Within PBEsol, Mg2AuAg (Fm-3m) is found to have a volume of 17.4 Å³/atom.